Mn2Pd3Cu2 (space group C2/m) was studied in DFT-r2SCAN, where its plasma frequency equals 4.04 eV, its rms Fermi velocity equals 4.80 ×10⁵ m/s, its resistivity times mean free path equals 16.3 ×10⁻¹⁶ Ω m², its lowest plasma frequency equals 3.35 eV, its highest plasma frequency equals 4.49 eV and its resistivity times mean free path along best axis equals 12.1 ×10⁻¹⁶ Ω m².
Within DFT-r2SCAN, KAgSeF6 (space group P312) is found to have an energy of formation of -1.90 eV/atom.
Rb2Bi(ClO4)5 (space group P-1) was studied in DFT-r2SCAN, where its mean Bader basin volume (Rb) equals 26.9 Å³, its mean Bader basin volume (Bi) equals 16.9 Å³, its mean Bader basin volume (Cl) equals 5.3 Å³ and its mean Bader basin volume (O) equals 16.3 Å³.
Within DFT-r2SCAN, Ca2Cu6P5 (space group I4/mmm) is found to have an elastic constant (C11) of 201 GPa, an elastic constant (C12) of 40.9 GPa, an elastic constant (C13) of 74.9 GPa, an elastic constant (C33) of 175 GPa, an elastic constant (C44) of 67.1 GPa and an elastic constant (C66) of 30.0 GPa.
Within DFT-r2SCAN, Zr5Mn4Rh (space group P4/mmm) is found to have an energy of formation of -0.17 eV/atom.
Within DFT-r2SCAN, K2Pb2Ge2O7 (space group P-3) is found to have an elastic constant (C15) of 0.9 GPa.
TaNb9 (space group P4/mmm) was studied in DFT-r2SCAN, where its wavelength (dip in reflectance) equals 590 nm and its reflectance (dip in reflectance) equals 52 %.
Within DFT-r2SCAN, BaEuH2Br2 (space group P4mm) is found to have a mean electron mass of 0.55 m_e.